Computed values

## AlNiZr2 in P-1, no. 2
DFT (r2SCAN) results
average QTAIM charge of Zr: 1.10 e
average QTAIM charge of Ni: -2.03 e
average QTAIM charge of Al: -0.16 e

## Ca2P3Pd4 in I-4m2, no. 119
DFT (r2SCAN) results
average QTAIM charge of Ca: 1.45 e
average QTAIM charge of Pd: -0.33 e
average QTAIM charge of P: -0.52 e

## Ba2CuO6Sb in I4/mmm, no. 139
DFT (r2SCAN) results
average QTAIM charge of Ba: 1.60 e
average QTAIM charge of Cu: 1.35 e
average QTAIM charge of Sb: 2.98 e
average QTAIM charge of O: -1.26 e

## K3Sc2Se6Y in C2/m, no. 12
r2SCAN+rVV10 results
average QTAIM charge of K: 0.79 e
average QTAIM charge of Y: 1.97 e
average QTAIM charge of Sc: 1.83 e
average QTAIM charge of Se: -1.33 e

## Ba2O6RhRu in C2/m, no. 12
DFT (r2SCAN) results
average QTAIM charge of Ba: 1.62 e
average QTAIM charge of Rh: 1.40 e
average QTAIM charge of Ru: 1.96 e
average QTAIM charge of O: -1.10 e

## H5Rb in C2/m, no. 12
DFT (r2SCAN) results
average QTAIM charge of Rb: 0.84 e
average QTAIM charge of H: -0.17 e

## RaInP in Pnma
r2SCAN+rVV10 results
average QTAIM charge of Ra: 1.35 e
average QTAIM charge of In: 0.13 e
average QTAIM charge of P: -1.49 e

## C13H13NO2 in P21, no. 4
r2SCAN+rVV10 results
average QTAIM charge of C: 0.16 e
average QTAIM charge of H: 0.12 e
average QTAIM charge of O: -1.18 e
average QTAIM charge of N: -1.26 e

## Bi2O6Sc in P321, no. 150
DFT (r2SCAN) results
average QTAIM charge of Bi: 2.45 e
average QTAIM charge of Sc: 2.12 e
average QTAIM charge of O: -1.17 e

## PtRhSi in F-43m, no. 216
DFT (r2SCAN) results
average QTAIM charge of Rh: -0.42 e
average QTAIM charge of Pt: -1.01 e
average QTAIM charge of Si: 1.43 e

## In3Ir2Sr4 in C2/m, no. 12
DFT (r2SCAN) results
average QTAIM charge of Sr: 1.23 e
average QTAIM charge of Ir: -1.71 e
average QTAIM charge of In: -0.50 e

## CsAlP2S7 in C2
r2SCAN+rVV10 results
average QTAIM charge of Cs: 0.85 e
average QTAIM charge of Al: 2.37 e
average QTAIM charge of P: 1.60 e
average QTAIM charge of S: -0.92 e

## F12Li3NaZn4 in Im-3, no. 204
DFT (r2SCAN) results
average QTAIM charge of Na: 0.92 e
average QTAIM charge of Li: 0.93 e
average QTAIM charge of Zn: 1.51 e
average QTAIM charge of F: -0.81 e

## LaIn3 in Pm-3m
DFT (r2SCAN) results
average QTAIM charge of La: 1.22 e
average QTAIM charge of In: -0.41 e

## Ba2PdCmO6 in Fm-3m, no. 225
DFT (r2SCAN) results
average QTAIM charge of Ba: 1.59 e
average QTAIM charge of Pd: 1.48 e
mean net Bader charge per curium atom: 2.22 e
average QTAIM charge of O: -1.15 e

## Te3Y2 in Fddd, no. 70
r2SCAN+rVV10 results
average QTAIM charge of Y: 1.86 e
average QTAIM charge of Te: -1.24 e

## Cs2PbO2 in P-1
r2SCAN+rVV10 results
average QTAIM charge of Cs: 0.79 e
average QTAIM charge of Pb: 1.00 e
average QTAIM charge of O: -1.29 e

## V5Rh4Ir in P4/mmm
DFT (r2SCAN) results
average QTAIM charge of V: 1.08 e
average QTAIM charge of Rh: -1.05 e
average QTAIM charge of Ir: -1.20 e

## AgLaY in I4mm, no. 107
DFT (r2SCAN) results
average QTAIM charge of La: 0.57 e
average QTAIM charge of Y: 1.04 e
average QTAIM charge of Ag: -1.61 e

## GaNi5P2 in Immm, no. 71
DFT (r2SCAN) results
average QTAIM charge of Ni: 0.04 e
average QTAIM charge of Ga: 0.38 e
average QTAIM charge of P: -0.29 e

## Cu2Ga2SSe3 in C2, no. 5
DFT (r2SCAN) results
average QTAIM charge of Cu: 0.45 e
average QTAIM charge of Ga: 1.12 e
average QTAIM charge of Se: -0.74 e
average QTAIM charge of S: -0.90 e

## CoYb3 in Pnma, no. 62
DFT (r2SCAN) results
average QTAIM charge of Yb: 0.72 e
average QTAIM charge of Co: -2.17 e

## Am4Pd3Au in Pmm2
DFT (r2SCAN) results
average QTAIM charge of Am: 1.11 e
average QTAIM charge of Pd: -1.09 e
average QTAIM charge of Au: -1.17 e

## Au2CaGa5 in C2/m, no. 12
DFT (r2SCAN) results
average QTAIM charge of Ca: 1.45 e
average QTAIM charge of Au: -1.17 e
average QTAIM charge of Ga: 0.18 e